cubic CoS₂ in Pa-3 / r²SCAN+rVV10 / largest atom-resolved magnetic moment 1.04 μ_B / saturation magnetization 0.28 T / magnitude of the spin polarization at the Fermi level 100 % / magnetic energy difference ΔE = E_other − EFM (lowest-energy other order) 49 meV per magnetic atom [experiment: ordered moment = 0.882 μB (pyrite type, single crystal, for Co, 20 K, unpolarised neutron diffraction), saturation moment per atom = 0.28 μB (ground state)]
monoclinic MnCl in P2₁/m / r²SCAN+U+rVV10 / largest atom-resolved magnetic moment 4.46 μ_B / saturation magnetization 0.00 T / magnetic energy difference ΔE = E_other − EFM (lowest-energy other order) -234.5 meV per magnetic atom
orthorhombic FeSn₃ in Cmce / PBE / largest atom-resolved magnetic moment 1.80 μ_B / saturation magnetization 0.00 T / magnitude of the spin polarization at the Fermi level 0.0 % / magnetic energy difference ΔE = E_other − EFM (lowest-energy other order) -23 meV per magnetic atom
monoclinic Cs₃Co₂O₅ in Cm / r²SCAN+U (remark: the magnetic order is undecided) / largest atom-resolved magnetic moment 2.87 μ_B / saturation magnetization 0.05 T / magnetic energy difference ΔE = E_other − EFM (lowest-energy other order) -290 meV per magnetic atom